DFT results

Ti4Ta2Nb2Mo (space group P-1) | DFT-r2SCAN | colour CIELAB (L*): 76 | colour CIELAB (a*): 4 | colour CIELAB (b*): 0.00 | colour CIELAB (C*): 4
LaRhBi2 (space group C2/c) | r2SCAN+rVV10 | colour CIELAB (L*): 76 | colour CIELAB (a*): 1 | colour CIELAB (b*): 2 | colour CIELAB (C*): 2
Ca3Ir4Ge4 (space group Immm) | DFT-r2SCAN | colour CIELAB (L*): 79 | colour CIELAB (a*): 0.00 | colour CIELAB (b*): 4 | colour CIELAB (C*): 4
NbV2Si6 (space group C222) | DFT-r2SCAN | colour CIELAB (L*): 76 | colour CIELAB (a*): 0.00 | colour CIELAB (b*): 3 | colour CIELAB (C*): 3
YScZr2Sb2 (space group I4mm) | DFT-r2SCAN | colour CIELAB (L*): 71 | colour CIELAB (a*): 3 | colour CIELAB (b*): 3 | colour CIELAB (C*): 4
Mg8In2Sn (space group C2/m) | DFT-r2SCAN | colour CIELAB (L*): 93 | colour CIELAB (a*): 0.00 | colour CIELAB (b*): 0.00 | colour CIELAB (C*): 0.00
SrAgTe2 (space group I4/mmm) | r2SCAN+rVV10 | colour CIELAB (L*): 51 | colour CIELAB (a*): 5 | colour CIELAB (b*): -15 | colour CIELAB (C*): 16
ScZr2As3 (space group C2/m) | DFT-r2SCAN | colour CIELAB (L*): 68 | colour CIELAB (a*): 0.00 | colour CIELAB (b*): -5 | colour CIELAB (C*): 5
HfGe (space group P63/mmc) | DFT-r2SCAN | colour CIELAB (L*): 74 | colour CIELAB (a*): 0.00 | colour CIELAB (b*): 2 | colour CIELAB (C*): 2
Rh4Pd (space group Immm) | DFT-r2SCAN | colour CIELAB (L*): 92 | colour CIELAB (a*): 0.00 | colour CIELAB (b*): 3 | colour CIELAB (C*): 3
Y2Rh4Cu2B (space group I4/mmm) | DFT-r2SCAN | colour CIELAB (L*): 77 | colour CIELAB (a*): 2 | colour CIELAB (b*): -3 | colour CIELAB (C*): 3
K3Mg20In14 (space group Pm-3m) | DFT-r2SCAN | colour CIELAB (L*): 87 | colour CIELAB (a*): -2 | colour CIELAB (b*): -2 | colour CIELAB (C*): 3